Simulation summary

At the DFT-r2SCAN level, rhombohedral HfO6Sr4 [R-3c] shows a crystallographic density Dx of 6.02 g/cm^3, a formation energy with respect to competing phases of 66 meV/atom and a cohesive energy (E_coh) of 6.00 eV atom⁻¹. At the DFT-r2SCAN level, tetragonal Cu4GaNi15 [P4/mmm] shows a crystallographic density Dx of 9.28 g/cm^3, a formation energy with respect to competing phases of 47 meV/atom, a cohesive energy (E_coh) of 4.42 eV atom⁻¹ and a density of states at the Fermi level of 0.76 per eV per atom.